{"compound": "monoclinic Gd2CuPtAl8Ge4", "space_group": "C2/m", "method": "HSE06", "magnetic moment [μB per atom]": 0.89}
{"compound": "tetragonal FeNiCu2", "space_group": "I-4m2", "system": "on the lattice of FePtCu2", "method": "r2SCAN", "magnetic moment [μB per atom]": 1.00}
{"compound": "tetragonal Ir12Co2Ni", "space_group": "I4/m", "system": "+0.8% biaxial strain in the (001) plane", "method": "rMS-RPBEl", "magnetic moment [μB per atom]": 0.32}
{"compound": "orthorhombic Co4IrPtNi2Al8", "space_group": "Fmm2", "system": "on the lattice of Ru4IrPtNi2Al8", "method": "PBEsol", "magnetic moment [μB per atom]": 0.15}
{"compound": "Mn3Nb2Ru3", "space_group": "Cmmm", "method": "r2SCAN", "magnetic moment [μB per atom]": 1.40}
{"compound": "EuSrTi2O6", "space_group": "I-42m", "system": "at 2 GPa", "method": "PBEsol+SOC", "magnetic moment [μB per atom]": 0.67}
{"compound": "orthorhombic TaMnNi5Rh", "space_group": "Pmmm", "method": "r²SCAN+SOC", "magnetic moment [μB per atom]": 0.67}
{"compound": "tetragonal Cr2MoZn12", "space_group": "I4/m", "method": "MVS", "magnetic moment [μB per atom]": 0.56}